DFT results

a-Si₃N₄ with 4.3 NH₂/nm² and 4.3 NH/nm², (benzene)(1,3-cyclohexadiene)ruthenium adsorbed on a full inhibitor layer of acetic acid (bound by AcOH + NH2* → C2H3O2* + NH3; 4.3 per nm²), less one molecule per cell,, A = 1.16 nm² per cell by r2SCAN+rVV10 (remark: one patch of a glass that a learned potential made; the slab has a lower form) => shortest distance from the molecule's Ru to an inhibitor's H 2.99 Å, height of the precursor's Ru above the undisturbed layer's top heavy atom 1.1 Å, net Bader charge of the adsorbed molecule 0.02 e